{"compound": "reaction Rh(cod)(Cp)* → Rh(cyclo[CH2CH2CHCHCH2CHCHCH])(Cp)* + H* on Rh(211) precovered with 1.1 (Cp) per nm²", "system": "1.78 nm² cell, cod: 1,5-cyclooctadiene", "method": "RPBE//rev-vdW-DF2", "energy of the transition state relative to the gas-phase reactant [eV]": 1.96, "energy of the transition state less that on the clean surface, both relative to the gas [eV]": 1.25}
{"compound": "reaction Ir(EtCp)(chd)* → Ir(cyclo[CH2CHCHCHCHCH])(EtCp)* + H* on Ir(211) precovered with 7.7 NH per nm²", "system": "1.82 nm² cell, chd: 1,3-cyclohexadiene", "method": "RPBE//rev-vdW-DF2", "energy of the transition state relative to the gas-phase reactant [eV]": 2.84}
{"compound": "the reaction NH3* → NH2* + H* on Mo(321) precovered with 3.6 N(CH3)2 per nm²", "system": "1.11 nm² cell", "method": "optB88-vdW//rev-vdW-DF2", "remark": "the same calculation in rev-vdW-DF2 missed its lab check on clean surfaces' barriers; any barrier to entering the layer is left out", "energy of the transition state relative to the gas-phase reactant [eV]": -0.04}
{"compound": "surface reaction CH3CH2OH(ads) → CH2CH2OH(ads) + H(ads) on Cp-covered Ru(0001) (1.9 Cp nm⁻²)", "system": "1.59 nm² of surface per periodic cell", "method": "rev-vdW-DF2", "remark": "this method missed its lab check on clean surfaces' barriers; any barrier to entering the layer is left out", "energy of the transition state relative to the gas-phase reactant [eV]": 0.05}
{"compound": "reaction Co(EtCp)2* → Co(cyclo[C(CHCH3)CHCHCHCH])(EtCp)* + H* on Si-terminated CoSi2(111) precovered with 8.1 H per nm²", "system": "1.49 nm² of surface per periodic cell", "method": "optB88-vdW//rev-vdW-DF2", "remark": "the same calculation in rev-vdW-DF2 missed its lab check on clean surfaces' barriers; the layer has a lower arrangement that the search missed; any barrier to entering the layer is left out", "energy of the transition state relative to the gas-phase reactant [eV]": -0.38}
{"compound": "the reaction Si2H6* → SiH3SiH2* + H* on Si-terminated tetragonal MoSi2(112) precovered with 6.5 Br per nm²", "system": "1.24 nm² cell", "method": "RPBE//rev-vdW-DF2", "remark": "the layer has a lower arrangement that the search missed; the surface itself rearranges", "energy of the transition state relative to the gas-phase reactant [eV]": 2.12}
{"compound": "reaction Ti(N(CH3)2)3(Cp)* → Ti(cyclo[CCHCHCHCH])(N(CH3)2)3* + H* on Si-terminated C54-TiSi2(111) precovered with 8.8 Cl per nm²", "system": "1.82 nm² of surface per periodic cell", "method": "RPBE//rev-vdW-DF2", "remark": "the surface itself rearranges; counts from the reactant's rearranged layer; the top may be too high, as its layer is in a higher form than the reactant's; may include a further rebuilding of the surface", "energy of the transition state relative to the gas-phase reactant [eV]": 3.84}
{"compound": "Si2Cl6* → SiCl2SiCl3* + Cl* on the Ni-terminated (100) surface of δ-Ni2Si (b < a < c setting) with 1.9 PF3/nm² preadsorbed", "system": "1.05 nm² of surface per periodic cell", "method": "rev-vdW-DF2", "remark": "this method missed its lab check on clean surfaces' barriers; any barrier to entering the layer is left out", "energy of the transition state relative to the gas-phase reactant [eV]": -0.80}